First-principles data

Crystal & Space group & System & Theory & E_f [eV] \\
\hline
LuCuO2 & P63/mmc, No. 194 & neutral copper on the lutetium site, 32-atom simulation cell, with respect to the elemental phases & r2SCAN+D3(BJ)-ATM & 8.80 \\